Computed values

[LDA+SOC] hexagonal MoP, uniaxial [11-20] strain of +1.6%, laterally clamped: density of states within about 0.2 eV of the Fermi level = 0.431 states/eV per atom, mean Fermi velocity = 5.713 10⁵ m/s
[PBE] Lu4CoGe12 in Im-3m: lattice constant a = 8.654 Å
[PBEsol] Ru-Co-Ni-Al compound RuCoNiAl6 in P-3m1, #164, -1% isotropic strain within the (0001) plane: density of states within about 0.4 eV of the Fermi level = 0.508 states/eV per atom, energy relative to the unstrained cell = 1.866 meV/atom, mean in-plane stress, positive in tension = -1.758 GPa
[GW (G0W0@PBEsol)] cubic perovskite BaTiO3: calculated smallest direct gap = 3.288 eV; vs measured: band gap = 3.41 eV (thermal gap from high-temperature equilibrium conductivity (above 600 C), conductivity minimum vs PO2)
[mBJ] Cd3SSeTe in P3m1, #156: mean electron effective mass = 0.19 m_e
[r2SCAN] Ba2PdO3 in Immm, +3% biaxial strain in the (001) plane: longest distance from Pd to its first shell of neighbours = 2.114 Å, strain normal to the (001) plane = -1.683 %
[PET-OMat-S (machine-learned potential)] ZrTa3C4 in Pmm2: formation energy = -0.19 eV/atom
[PBEsol] TaNb3N4 in C2, C2 order with 44% unlike pairs: formation energy = -1.38 eV/atom